{"formula": "LaRhPtGa2", "sg": "P4/nmm", "xc": "DFT-r2SCAN", "real part of the dielectric function at 633 nm": -2.5, "imaginary part of the dielectric function at 633 nm": 16}
{"formula": "MnPaReO₆", "sg": "P3̄1c", "xc": "r²SCAN+U", "mh* (ab plane) [mₑ]": 7.8, "hole effective mass along [001] [mₑ]": 7.7}